Calculated properties

When an O atom (bonded to C, and to Ru of the surface; one of 3 alike) of intact adsorbed tricarbonyl(1,3-cyclohexadiene)ruthenium on clean (110) surface of RuAl (surface coverage 1.00 nm⁻²) is calculated with r²SCAN ΔSCF on r²SCAN+rVV10 geometries (remark: not checked against measurements), the core-level O 1s binding-energy shift (relative to O bonded to C in gaseous Ru(chd)(CO)3, after adding the adsorbate-free surface's work function) is -3.51 eV, the initial-state part of the O 1s shift (relative to O bonded to C in gaseous Ru(chd)(CO)3, after adding the adsorbate-free surface's work function) is -0.48 eV and the final-state (screening) part of the O 1s shift (relative to O bonded to C in gaseous Ru(chd)(CO)3, after adding the adsorbate-free surface's work function) is -3.03 eV. When the homogeneous gas-phase silylation step MoOCl₄ + SiHCl₃ → MoO(SiCl₃)Cl₃ + HCl is calculated with PW6B95-D3(BJ)//ωB97X-D3(BJ) (remark: not checked against measurements), the H(products) − H(reactants) at 298 K is 33.8 kJ/mol. When gaseous SiMe3(NC4H8) (NC4H8: pyrrolidino) is calculated with PBE0-D3(BJ), the r(Si-C) between the central atom and the ligand is 1.870 angstrom, the r(Si-N) between the central atom and the ligand is 1.731 angstrom, the intrinsic atomic orbital charge on the central Si is 1.29 e and the net Bader charge on the Si center is 2.93 e. We ran transition-state theory on r²SCAN+rVV10 on the reaction Ru(tmm)(CO)3 → C7H5O3Ru* + H* (by C-H scission; Ru(tmm)(CO)3 = tricarbonyl(trimethylenemethane)ruthenium) at a full inhibitor layer of aniline (bound by aniline → C6H6N* + ½ H2; 2.0 per nm²), less one molecule per cell, on clean (110) facet of W (at a gas pressure of 10 Pa, in a 1.48 nm² simulation cell) (remark: not checked against measurements; with estimated vibrations) and found that its Arrhenius activation energy referenced to the adsorbed state at 250 °C is 0.37 eV, its log10(A / s⁻¹) for the reaction from the adsorbed state at 250 °C is 13.1, its log k (base 10, k in s⁻¹) for the surface reaction from the adsorbed state at 250 °C is 9.5, its log10 of the rate constant of the reverse reaction in s⁻¹ at 250 °C is 3.4 and its lg of the reactive collision probability at the surface at 250 °C is 0.0. We ran HSE06 (partly with r²SCAN force constants) + T-matrix and Boltzmann transport on a zirconium substitutional on boron in cubic BAs (q = +1, Zr relaxed off-site, no electron–phonon scattering, defect density 1e20 cm⁻³) (remark: the same calculation in r2SCAN missed its lab check on dopants that give free carriers; from a small supercell, whose images affect the defect strongly) and found that its loss of lattice thermal conductivity (LTC) at room temperature is 94 % and its increase in thermal resistivity at room temperature is 9.0 m K/kW. When one HCl molecule in methylated silica glass (SiCOH) with equal numbers of methyl groups and Si atoms (simulation cell Si₂₂C₂₂O₃₃H₆₆) (diffusion bottleneck in a single cell, its center 1.96 Å from the closest atom of the guest-free glass, closest contact d(H–O) = 1.68 Å) is calculated with rev-vdW-DF2 on r²SCAN+rVV10 geometries (remark: not checked against measurements; the glass is a bond-switching model; one of the path's saddles is unconfirmed, so the barrier may be too low; a lower path may be missing), the activation energy of permeability (peak of the lowest-barrier path across the glass, gas-phase reference) is 0.09 eV and the diffusion energy barrier ΔE_diff (top of the easiest pathway through the glass, with the lowest-energy site as zero) is 0.47 eV. We ran r²SCAN+rVV10 on a shorted HfO₂-based FeCAP (Pca21 phase, (001) orientation) with NiSi₂(001) electrodes terminated by nickel (8 cation planes thick, fluorite-type NiSi2 strained to fit the film, abrupt single-domain model, polarization counted from cubic fluorite, planes counted from the interface that the polarization points away from) (remark: not checked against measurements; the electrode is strained by up to 6.7%) and found that its layer-projected DOS at the Fermi energy, cation layer 7 is 0.0057 per eV per cation and its layer-projected DOS at the Fermi energy, cation layer 8 is 0.067 per eV per cation. We ran r²SCAN+rVV10 on the reaction C2H2N3* + H* → triazole at a full inhibitor layer of 1,2,4-triazole (bound by triazole + OH* → C2H2N3* + H2O; 4.2 per nm²) on a-HfO₂ with a surface OH coverage of 6.7 per nm² (cell footprint 1.19 nm²) (remark: one patch of a glass that a learned potential made; other bonds change too) and found that its d_TS(H–N) of the bond formed in the reaction is 1.27 angstrom, its d_TS(O–H) of the bond cleaved in the reaction is 1.31 angstrom, its N-Hf interatomic distance at the TS geometry (min. of 3 bonds broken in the reaction) is 2.46 angstrom, its longest nitrogen–hafnium distance in the transition state among the 3 such bonds broken in the reaction is 3.42 angstrom, its lower bound on the magnitude of the imaginary vibrational frequency at the transition state is 1221 cm-1 and its ZPVE contribution to the activation energy is -0.15 eV. When a Hf atom (in a molecule with no bond to the surface; bonded to 3 N and 5 C) of intact adsorbed HfCp(NMe2)3 on α-cristobalite SiO₂ (101) with silanol number α_OH = 4.9 nm⁻² (single silanols) (surface coverage 0.61 nm⁻²) is calculated with r²SCAN ΔSCF on r²SCAN+rVV10 geometries (remark: not checked against measurements; less sure for a transition metal in a compound), the shift in Hf 4f7/2 binding energy from that of Hf bound to 3 N and 5 C in tris(dimethylamido)cyclopentadienylhafnium vapour is 0.77 eV, the initial-state part of the Hf 4f7/2 shift (relative to Hf bonded to 3 N and 5 C in gaseous HfCp(NMe2)3) is 1.30 eV and the final-state (screening) part of the Hf 4f7/2 shift (relative to Hf bonded to 3 N and 5 C in gaseous HfCp(NMe2)3) is -0.53 eV. When a Pca2_1 ZrO₂ (001) slab in vacuum (6 cation layers) (polar axis c, in-plane lattice relaxed, with areas as cut, with 1 × (OH⁻ added on the positive face and H⁺ added on the negative face) per 27 Å² cell) is calculated with r²SCAN+rVV10 (remark: not checked against measurements), the mean Bader charge of the cations in cation layer 1 from the face the polarization points toward is 2.64 e, the mean Bader charge of the cations in cation layer 2 from the face the polarization points toward is 2.68 e, the mean Bader charge of the cations in cation layer 3 from the face the polarization points toward is 2.68 e, the mean Bader charge of the cations in cation layer 4 from the face the polarization points toward is 2.68 e, the mean Bader charge of the cations in cation layer 5 from the face the polarization points toward is 2.68 e and the mean Bader charge of the cations in cation layer 6 from the face the polarization points toward is 2.63 e. We ran TASK on r²SCAN geometries on InAs (F-43m) with Cd on 6.25% of the In sites (1.1×10²¹ cm⁻³) (periodic array of neutral dopants, at the undoped r2SCAN+rVV10 lattice, no spin-orbit coupling) (remark: not checked against measurements) and found that its energy difference between the valence band edge and the Fermi level (E_v − E_F) is 0.270 eV and its height of the conduction-band minimum (CBM) above the Fermi energy is 0.942 eV. When a vacant zinc site next to a silicon substitutional on gallium in InGaZnO₄ [P2/m] (Ga and Zn ordered in rows, charge 0, spin 1/2, about C1 symmetry, nucleus: O with 3 In at 2.09 to 2.10 Å, 3.07 Å from the atom with the most spin) is calculated with hybrid DFT (HSE06) (remark: this charge is never the stable one), the a_iso(¹⁷O) is -8.13 MHz, the A_dip(¹⁷O) (A∥ = A_iso + 2A_dip) is -5.31 MHz, the quadrupolar coupling constant χ of oxygen-17 is 3.49 MHz, the asymmetry parameter of the electric-field-gradient (EFG) tensor is 0.15, the net unpaired spin inside the atomic Voronoi polyhedron is 0.029 electrons and the s-orbital spin population in the atom's PAW sphere is 0.001 electrons.